first transition state in the aqueous oxidation of the Si-C bond of Si(OSiH3)(OH)2-CH3 (a cluster model of a low-k organosilicate) by HO2⁻, 3 further explicit waters, etchant at 1 mol/L, multistep oxidation; at this point: Si-O forms by ωB97M-V/SMD//B3LYP-D4 → Si–C(leaving group) Wiberg bond index 0.79, intrinsic atomic orbital (IAO) charge on the Si center 1.79 e, IAO partial charge of the leaving carbon atom -0.92 e, WBI(Si–O, forming) 0.19
first transition state in the aqueous cleavage of the Si-C bond of Si(OH)F2-CH2SiH3 (a cluster model of SiC or SiCO) by water (helped by ethylenediamine), 3 further explicit waters, etchant at 1 mol/L, associative path; at this point: Si-O forms and H transfer by ωB97M-V/SMD//B3LYP-D4 → Si–C(leaving group) Wiberg bond index 0.80, intrinsic atomic orbital (IAO) charge on the Si center 1.92 e, IAO partial charge of the leaving carbon atom -1.14 e, WBI(Si–O, forming) 0.13